DFT results

Within DD-r2SCAN, a K dopant on a Ga site in β-Ga₂O₃ in C2/m (on Ga bonded to 6 O at 2.00 Å on average, magnetization 1 μB per cell at charge -1 and 0 μB per cell at charge -2) (remark: one charge is never the lowest (negative U); the host also self-traps holes; such barriers missed their lab check, and real ones can be far lower) is found to have a Marcus barrier for valence-band hole capture by the -2 charge state of 0.22 eV.